Calculated properties

Compound & Case & Method & Remark & Result \\
\hline
N vacancy near the interface of Si3N4 on the polar faces of Al0.25Ga0.75N & interface 2 between Al0.25Ga0.75N (N face, (000-1)) and amorphous Si3N4, 4.0 Å into the Si3N4, 3 Si nearest neighbours & r2SCAN meta-GGA & one site in one model; a metastable level in HSE06; not converged with the cell's size; the same calculation in HSE06 missed its lab check & thermodynamic charge-state transition energy (+3/+2) from the valence band top of Al0.25Ga0.75N 1.86 eV \\
InGaZnO4 with an amorphous structure & O atom (bonded to 2 In, 1 Ga and 1 Zn; 3.19 Å from the defect) at an O vacancy holding one H (charge +1; as H on metal; the missing O was bonded to 3 In and 1 Ga; nearest metals In at 2.1 Å, In at 2.2 Å, Ga at 2.3 Å, In at 2.3 Å and Ga at 3.3 Å) & HSE06 on r²SCAN geometries & such values missed their lab check; a learned potential made the glass & nuclear quadrupole coupling constant C_Q of ¹⁷O -1.75 MHz \\